First-principles data

HISS run on H_i near the SiO2/Si0.5Ge0.5(001) interface, Si0.5Ge0.5 strained to Si, site in a-SiO2 at 0.6 Å from interface no. 1, coordinated by 2 Si in the +1 state and by 1 Si in the -1 state (remark: one site in one model; a metastable level in HSE06; its rebonding leaves an atom further out short of a bond; the same calculation in HSE06 missed its lab check) finished: transition level above valence band of Si0.5Ge0.5 (+1/0) = 0.43 eV, transition level above valence band of Si0.5Ge0.5 (0/-1) = 0.36 eV